Simulation summary

| Compound | System | Method | Remark | Result |
|---|---|---|---|---|
| CO adsorbed on Ru/Si-terminated CsCl-type RuSi(110) precovered with 6.2 CO per nm² | surface cell area 0.97 nm² | rev-vdW-DF2 | - | shortest C-Ru distance (adsorbate C, surface Ru) 1.90 Å; C–O bond length in the adsorbate 1.15 Å |
| Si(100)-(2×1) with one OH and one H coadsorbed on each dimer in a non-alternating arrangement along the row | S atom (in F2S, which has no bond to the surface; bonded to 2 F; accepting an H bond from O) of reacted SF4 (split into F2S (with no bond to the surface) and 2 × F (on Si)), surface coverage 0.85 nm⁻² | HSE06 ΔSCF on r²SCAN+rVV10 geometries | not checked against measurements; the surface is metastable, as it has a lower form; other products may be lower; less sure, as electrons probably drifted into a level that the hole pulls down; a charge-transfer final state, so the main line may lie higher | S 2p3/2 chemical shift referenced to the sulfur atom bonded to 4 F in the free SF4 molecule -6.84 eV |
| NF3 adsorbate on chlorinated P2_1/c HfO2(-111), 2.3 terminal and 6.9 bridging Cl nm⁻² | non-dissociative adsorption, θ = 0.76 nm⁻² | rev-vdW-DF2//r²SCAN+rVV10 | not checked against measurements | adsorption energy (negative if bound) -0.16 eV |
| O vacancy near the interface of Hf0.5Zr0.5O2/SiO2 on Si(001) | 2.1 Å into the amorphous SiO2 from interface 2, the first interface of SiO2 with Hf0.5Zr0.5O2, at a site bonded to 2 Si, Fermi level at the VBM of Si, against O2 molecules | r²SCAN | one site in one model; not checked against measurements | ΔH_f (q = 0) 5.28 eV |
| Ca interstitial in hydrogenated amorphous silicon (a-Si:H, 10 at.% H) | charge +1, Fermi level at the gap centre, ⟨lowest-energy site⟩ averaged over the simulation cells | PBEsol on r²SCAN geometries | not checked against measurements; a learned potential made the glass; the glass settled further in some cells; charge or spin leaves the guest in some cells; this method may prefer other sites | solution energy relative to bulk Ca -1.25 eV; solution energy relative to an isolated Ca atom -3.36 eV |
| the aqueous cleavage of the Hf-O bond of Hf(OH)3-OY(OH)2(H2O) (a cluster model of doped or mixed HfO2) by HCl | 3 further explicit waters, etchant at 1 mol/L, its parts already together, a path on which the metal first binds the new group | r²SCAN-D4/SMD//B3LYP-D4 | this method missed its lab check; the metal has fewer neighbors than in many solids, so may react far more easily than its film; the metal may hold too few waters; ωB97M-V's barriers on metals are below measured ones; forms with a further bridge, which can be much lower, were left out | effective activation Gibbs energy at 25 °C (maximum rise above the lowest preceding minimum, reactants included) 57.8 kJ/mol; log10 of the pseudo-first-order Eyring rate constant per bond in s⁻¹ at 25 °C and 1 mol/L preassociated etchant 2.7 |
| a (111) superlattice of rock-salt MgO and ZnO | 3 and 1 cation planes in turn, stress-free, space group R-3m, pseudocubic axes a ≤ b ≤ c, single domain at 0 K and fixed strain | r²SCAN+rVV10 with PBEsol's Born charges and ε∞ | not checked against measurements; r2SCAN+rVV10 misses the rise in permittivity seen in real (Be,Mg)O films | smallest principal static dielectric constant ε_s,min 11.1; intermediate principal component of the diagonalized static dielectric tensor 12.4; largest principal zero-frequency dielectric constant 12.4 |
| HfBr4(ads) on HfN(100) with Hf/N termination | - | optB88-vdW//rev-vdW-DF2 | the same calculation in rev-vdW-DF2 missed its lab check on binding energies | G_ads (harmonic), 10 Pa, 200 °C -3.20 eV; G_ads (harmonic), 10 Pa, 300 °C -2.91 eV; G_ads (harmonic), 10 Pa, 400 °C -2.63 eV |
| clean (110) surface of molybdenum | surface Mo atom (bonded to 10 Mo, and to Br and Ti of the adsorbate; 0.1 Å above the adsorbate-free surface's top heavy atom; one of 2 alike) beside intact adsorbed TiBr4, surface coverage 0.89 nm⁻² | RPBE ΔSCF on r²SCAN+rVV10 geometries | its lab check passed, but had no case like this; partly dissociated, with a bond stretched by over 18%; at best metastable, as a reacted form is lower | Mo 3d5/2 binding energy (referenced to the Fermi level, calibrated to one measured line) 227.79 eV; Mo 3d5/2 BE shift from the substrate signal -0.11 eV |
| α-cristobalite SiO2(101) at a hydroxyl coverage of 4.9 nm⁻² (one OH per silanol Si) | reaction Sn-O-H* + SiH3(NiPr2) → Sn-O-SiH3* + HNiPr2 (next cycle's ligand exchange; following O-H* + SnCl4 → O-SnCl3* + HCl and then O-SnCl3* + H2O → O-SnCl2(OH)* + HCl and then O-SnCl2(OH)* + H2O → O-SnCl(OH)2* + HCl and then O-SnCl(OH)2* + H2O → O-Sn(OH)3* + HCl; the grafted Sn is bonded to one O and one OH of the surface), 1.63 nm² supercell | r²SCAN+rVV10 | the starting surface has a lower form | theoretical thin-slab E_g including surface states prior to reaction 4.95 eV |
| gaseous MnCp(CO)(SMe2) | name: carbonyl(cyclopentadienyl)(dimethyl sulfide)manganese | B2GP-PLYP-D3(BJ)//ωB97X-D3(BJ) | not checked against measurements; spin-contaminated | vertical ionization energy 5.69 eV |
| clean (0001) surface of ruthenium | band of the symmetric C-H stretch of CH2 bonded to C and three Ru (one mode per cell) at the reacting site before the step ZnEt* → Zn* + Et* (earlier: ZnEt2 dissociates at its bond to Et), cell area 1.0 nm² | rev-vdW-DF2 | - | ⟨d⟩ of the stretching bonds 1.164 Å |
| bare wz-ZnO(10-10) | band of the symmetric Hf-O stretch of O bonded to Hf and three Zn (mixed with the Zn-O stretch of O bonded to Hf and three Zn; one mode per cell) at the reacting site after the step HfCl4 → HfCl3* + Cl*, cell area 1.3 nm² | r²SCAN+rVV10 | not checked against measurements; the product may have lower forms | surface-normal component of the infrared intensity per cell 50 km/mol |
| indium zinc oxide (amorphous, 5 In per 1 Zn) | In atom (neighbours O at 2.05, 2.07, 2.09, 2.24 and 2.47 Å; nearest metal In at 3.13 Å), sample 7, generated by quenching, no defect introduced | r²SCAN | not checked against measurements; a learned potential made the glass | initial-state In 1s core-level binding energy shift relative to the In average in the defect-free film 0.30 eV |
| AlP (F-43m) at a substitutional S doping level of 7.6×10²⁰ cm⁻³ (P-site dopant fraction x = 3.12%) | periodically repeated neutral dopants, lattice constants fixed at the undoped r2SCAN values, no SOC | r²SCAN | not checked against measurements | scattering potential of the dopant for conduction electrons (product of cell volume and r.m.s. matrix element, wave vector change 1.15 Å⁻¹, 0.00 eV from the band edge) 47 eV Å³ |
| indium zinc oxide (amorphous, 2 In per 1 Zn) | O atom (neighbours Zn at 1.98 Å (which has 4 O), In at 2.17 Å (5 O), In at 2.21 Å (6 O), In at 2.32 Å (6 O); 2.87 Å from the defect) at interstitial H (charge -1; as H on metal; nearest metals In at 1.8 Å, Zn at 2.2 Å, Zn at 2.5 Å, In at 2.7 Å and In at 3.0 Å) | LAK ΔSCF on r²SCAN geometries | not checked against measurements; a learned potential made the glass; usually not the lowest form at this charge; includes a lasting rearrangement of the glass; without the cell's charged background, about 0.2 eV higher per unit of positive charge | O 1s BE shift vs. mean O BE of the defect-free film -0.03 eV |